crystal & space group & functional & volume [Å³ per atom] \\
\hline
cubic CsRbLaRuO$_6$ & F$\bar{4}$3m & r2SCAN & 16.0 \\
Ru2SiGe & P21 & HSE06 & 13.5 \\